DFT results

Compound	Space group	System	Theory	Remark	Result
La3TiP5	P6_3/mcm	-	r2SCAN meta-GGA	-	permittivity at 633 nm (ε1) 9.5; permittivity at 633 nm (ε2) 16
CsPuSnTe3	P2_1/m	-	HSE06 hybrid DFT	-	calculated band gap 1.3 eV
TaW3	Cm	-	r2SCAN meta-GGA	-	shear modulus 129 GPa; Young's modulus 338 GPa; Poisson ratio 0.31; density 18.6 g/cm³; hydrostatic bulk modulus 290 GPa; universal anisotropy index 0.07
Li2CoRh2O6	C2/m	-	r²SCAN+U	-	mean electron effective mass 7.60 m_e
MgInTe2	R-3m	-	r²SCAN+rVV10	-	absorption of a small sphere in water (400 to 700 nm) 13 μm²/μm³; absorption of a small sphere in water (700 to 1350 nm) 7.6 μm²/μm³
Ba2GaSn2	C2/m	Sn-119 Moessbauer spectrometry	r2SCAN meta-GGA	-	mean isomer shift against CaSnO3 or SnO2 2.11 mm/s
IrPd3Ge4	Pm	-	r2SCAN meta-GGA	metallic, and in good metals electrons carry most of the heat	bulk over shear modulus 2.38; longitudinal sound speed 4.75 km/s; transverse sound speed 2.47 km/s; mean sound speed 2.76 km/s; Debye temperature 327 K; minimum lattice thermal conductivity 0.85 W/(m K)
Na2MgNpSe4	P2/m	-	r2SCAN meta-GGA	-	net magnetic moment 0.0 μB/atom